Calculated properties

crystal; space group; system; theory; remark; result
monoclinic ZrO₂; P2₁/c, monoclinic; Cl-for-O substitution adjacent to a Nb-for-Zr substitution (Cl_O–Nb_Zr), charge -1, spin 1/2, on the O site with 3 Zr at a mean 2.09 Å, about C1 symmetry, nucleus: Zr with 7 O at 2.06 to 2.30 Å, 3.4 Å from the atom with the most spin; PBEsol on HSE06 geometries; "hardly checked against measurements for such a metal; the isotropic part is numerically unsure by about 3 MHz; the isotropic part lacks core polarization"; isotropic ⁹¹Zr hyperfine coupling a -5.91 MHz
a-Si₂N₂O (1.7 NH₂ nm⁻², 3.4 OH nm⁻², 3.4 NH nm⁻²); -; etch step (*N)(*O)2Si(NH2) + HF(g) + HF(g) → (*N)(*O)SiF(NH2) + *OH + HF(g) (HF breaking the Si-O back bond, with a second HF as the proton's relay), Si center, neighbors before reaction O (1.63 Å), O (1.64 Å), N (1.71 Å) and N (1.72 Å), scission of the 1.63 Å bond, 1.18 nm² cell; RPBE//r²SCAN+rVV10; "not checked against measurements; a better way to the gas may need less; its edge-sharing tetrahedra may be unusually reactive; one patch of a glass that a learned potential made; one site of one small amorphous model; the surface is metastable, as it has a lower form"; desorption energy of the gaseous product 0.27 eV
alpha-quartz SiO₂; -; C-for-O substitution adjacent to a C-for-O substitution (C_O–C_O), most stable geometry for each charge state; HSE06 hybrid DFT; "the supercell may bias an open shell's anisotropy; depends on the cell's size; not checked against measurements"; "change in formation energy at a hydrostatic volume change of -1.5% (charge -1, Fermi level at the valence band top) -38 meV; change in formation energy at a hydrostatic volume change of +1.5% (charge -1, Fermi level at the valence band top) 51 meV; change in formation energy at -2% biaxial strain in the (001) plane (charge -1, Fermi level at the valence band top) -112 meV; change in formation energy at +2% biaxial strain in the (001) plane (charge -1, Fermi level at the valence band top) 203 meV; change in formation energy at -1% strain under uniaxial stress along [100] in the most favourable orientation (charge -1, Fermi level at the valence band top) -82 meV; change in formation energy at +1% strain under uniaxial stress along [100] in the most favourable orientation (charge -1, Fermi level at the valence band top) -44 meV"
HfO2; Pca21; Ta on Hf's site, charge 0, spin 1/2, about C1 symmetry, nucleus: Hf with 7 O at 2.04 to 2.25 Å, 3.52 Å from the atom with the most spin; PBEsol on HSE06 geometries; the electron may be partly the host's own; net spin on the atom (in its Voronoi cell) 0.005 electrons